DFT results

In6Au2AgNi3 (R-3, rhombohedral), ε_biax = +3% in the (0001) plane / r2SCAN+SOC / density of states within about 0.4 eV of the Fermi level 0.457 states/eV per atom / energy relative to the unstrained cell 16.28 meV/atom / mean in-plane stress, positive in tension 4.231 GPa
InSc8 (I4/mmm, tetragonal) / DFT-LDA / density of states within about 0.2 eV of the Fermi level 1.840 states/eV per atom
ordered Pd2Si0.5Ge0.5 (Imma, orthorhombic) / PET-OMat-S (machine-learned potential) / formation energy -0.55 eV per atom
In4PAsSb2 (Pmm2) / HSE06 hybrid DFT / volume 30.9 Å³ per atom